Crystal  Symmetry  Method  Volume in a learned potential, at its own relaxed structure [Å³ per atom]  Formation energy in a learned potential, at its own relaxed structures [eV per atom]  Energy above rivals in a learned potential, at its own relaxed structures [meV per atom]  experimental value
GaTa₃N₆  Pnma, no. 62  the learned potential PET-MAD, at its own relaxed structure and not DFT's  11.68  -1.021  123  -
AuRu₂O₆  P1̄, no. 2  the learned potential PET-MAD, at its own relaxed structure and not DFT's  14.33  -0.673  153  -
Zn₃N₂  P6₃/mmc, no. 194  the learned potential PET-MAD, at its own relaxed structure and not DFT's  11.57  -0.043  14  Zn3N2 (cubic, Ia-3): formation enthalpy = -22.6 kJ/mol (298 K)
AlCrSe3  C2/m  the learned potential PET-OMATPES, at its own relaxed structure and not DFT's  24.09  -0.948  58  -
GaSi₃  P1̄, no. 2  the learned potential PET-MAD, at its own relaxed structure and not DFT's  20.07  0.045  45  -
InTaF₆  R3̄, no. 148  the learned potential PET-MAD, at its own relaxed structure and not DFT's  15.90  -3.140  -66  -
BaTi5GaN2  C2/m  the learned potential PET-MAD, at its own relaxed structure and not DFT's  17.21  -1.035  105  -
BaAuInO₄  P2₁/c, no. 14  the learned potential PET-MAD, at its own relaxed structure and not DFT's  15.55  -1.638  63  -
BiSc₂O₅  P2₁/m, no. 11  the learned potential PET-MAD, at its own relaxed structure and not DFT's  14.47  -2.754  80  -
AuZn₂  I4/mmm, no. 139  the learned potential PET-MAD, at its own relaxed structure and not DFT's  15.32  -0.194  16  -
BaCu₂  P3̄m1, no. 164  the learned potential PET-MAD, at its own relaxed structure and not DFT's  28.98  0.050  98  -
AuSi  Cmcm, no. 63  the learned potential PET-MAD, at its own relaxed structure and not DFT's  20.86  0.074  76  -